With r²SCAN, we obtain for ScCo3Ge2 (P6/mmm, No. 191) a n(Sc 3d) per atom summed over filled states of 1.8, a DOS-weighted average of E − E_F over occupied Sc 3d states of -2.11 eV, a n(Co 3d) per atom summed over filled states of 7.9, a DOS-weighted average of E − E_F over occupied Co 3d states of -2.01 eV, a n(Ge 4s) per atom summed over filled states of 1.4 and a DOS-weighted average of E − E_F over occupied Ge 4s states of -9.80 eV.

With r²SCAN+rVV10, we obtain for C16H13NO4S (P-1, No. 2) a n(C 2p) per atom summed over filled states of 2.8, a carbon 2p band centre (filled states only, valence band top at zero) of -4.93 eV, a n(H 1s) per atom summed over filled states of 0.7, a hydrogen 1s band centre (filled states only, valence band top at zero) of -5.78 eV, a n(O 2p) per atom summed over filled states of 4.6 and an oxygen 2p band centre (filled states only, valence band top at zero) of -4.17 eV.

Calculations on chalcopyrite magnesium silicon arsenide with r²SCAN yield a n(Si 3p) per atom summed over filled states of 2.4, a n(As 4s) per atom summed over filled states of 1.6, an arsenic 4s band centre (filled states only, valence band top at zero) of -10.54 eV, a n(As 4p) per atom summed over filled states of 4.1 and an arsenic 4p band centre (filled states only, valence band top at zero) of -2.36 eV.

With r²SCAN+rVV10, we obtain for PdSeO3 (P21/m) a n(Pd 4d) per atom summed over filled states of 8.5, a palladium 4d band centre (filled states only, valence band top at zero) of -1.95 eV, a n(Se 4p) per atom summed over filled states of 2.1, a selenium 4p band centre (filled states only, valence band top at zero) of -5.93 eV, a n(O 2p) per atom summed over filled states of 4.7 and an oxygen 2p band centre (filled states only, valence band top at zero) of -4.33 eV.

Calculations on Ac2NiScO6 (C2/m, No. 12) with r²SCAN+U yield a n(Ni 3d) per atom summed over filled states of 8.0, a nickel 3d band centre (filled states only, valence band top at zero) of -3.39 eV, a n(Sc 3d) per atom summed over filled states of 1.2, a scandium 3d band centre (filled states only, valence band top at zero) of -2.91 eV, a n(Ac 6d) per atom summed over filled states of 1.0 and an actinium 6d band centre (filled states only, valence band top at zero) of -2.75 eV.

Calculations on calcium tellurate (P21/c, No. 14) with r²SCAN yield a n(Te 5s) per atom summed over filled states of 0.7, a tellurium 5s band centre (filled states only, valence band top at zero) of -9.53 eV, a n(Te 5p) per atom summed over filled states of 1.3, a tellurium 5p band centre (filled states only, valence band top at zero) of -5.47 eV, a n(O 2p) per atom summed over filled states of 5.1 and an oxygen 2p band centre (filled states only, valence band top at zero) of -2.29 eV.

Calculations on TiSnBi (Fddd) with r²SCAN yield a n(Ti 3d) per atom summed over filled states of 3.0, a DOS-weighted average of E − E_F over occupied Ti 3d states of -1.42 eV, a n(Sn 5s) per atom summed over filled states of 1.6, a DOS-weighted average of E − E_F over occupied Sn 5s states of -7.07 eV, a n(Sn 5p) per atom summed over filled states of 2.7 and a DOS-weighted average of E − E_F over occupied Sn 5p states of -2.63 eV.

With r²SCAN, we obtain for La2Cu3Si (Fmmm) a n(La 5d) per atom summed over filled states of 2.2, a DOS-weighted average of E − E_F over occupied La 5d states of -2.22 eV, a n(La 4f) per atom summed over filled states of 0.2, a DOS-weighted average of E − E_F over occupied La 4f states of -1.75 eV, a n(Cu 3d) per atom summed over filled states of 9.7 and a DOS-weighted average of E − E_F over occupied Cu 3d states of -3.19 eV.

With r²SCAN, we obtain for KNaLaTaO5 (P4/nmm) a n(Ta 5d) per atom summed over filled states of 2.5, a tantalum 5d band centre (filled states only, valence band top at zero) of -3.02 eV, a n(O 2p) per atom summed over filled states of 4.9 and an oxygen 2p band centre (filled states only, valence band top at zero) of -1.72 eV.

With r²SCAN, we obtain for SrPdPtIn2 (P4/nmm, No. 129) a n(In 5p) per atom summed over filled states of 2.2 and a DOS-weighted average of E − E_F over occupied In 5p states of -2.75 eV.

With r²SCAN, we obtain for La2RhAu3Ga4 (P-4m2) a n(La 5d) per atom summed over filled states of 2.0, a DOS-weighted average of E − E_F over occupied La 5d states of -2.59 eV, a n(La 4f) per atom summed over filled states of 0.2, a DOS-weighted average of E − E_F over occupied La 4f states of -1.92 eV, a n(Rh 4d) per atom summed over filled states of 8.4 and a DOS-weighted average of E − E_F over occupied Rh 4d states of -2.27 eV.

Calculations on SrSc2In3 (P4/mmm, No. 123) with r²SCAN yield a n(Sc 3d) per atom summed over filled states of 1.8, a DOS-weighted average of E − E_F over occupied Sc 3d states of -1.70 eV, a n(In 5s) per atom summed over filled states of 1.3, a DOS-weighted average of E − E_F over occupied In 5s states of -5.72 eV, a n(In 5p) per atom summed over filled states of 2.5 and a DOS-weighted average of E − E_F over occupied In 5p states of -2.24 eV.

Calculations on Zr3PN6 (Cmc21) with r²SCAN yield a n(Zr 4d) per atom summed over filled states of 2.0, a DOS-weighted average of E − E_F over occupied Zr 4d states of -3.25 eV, a n(P 3p) per atom summed over filled states of 1.1, a DOS-weighted average of E − E_F over occupied P 3p states of -5.20 eV, a n(N 2p) per atom summed over filled states of 4.2 and a DOS-weighted average of E − E_F over occupied N 2p states of -2.74 eV.

Calculations on NiTiVS4 (Cm, No. 8) with r²SCAN yield a n(S 3p) per atom summed over filled states of 4.7 and a sulfur 3p band centre (filled states only, valence band top at zero) of -3.87 eV.

With r²SCAN, we obtain for pentabismuth heptaoxide nitrate (P21/c, No. 14) a n(O 2p) per atom summed over filled states of 4.9 and an oxygen 2p band centre (filled states only, valence band top at zero) of -2.49 eV.

With r²SCAN, we obtain for GdPd2Si2 (I4/mmm, No. 139) a n(Si 3p) per atom summed over filled states of 2.9 and a DOS-weighted average of E − E_F over occupied Si 3p states of -3.58 eV.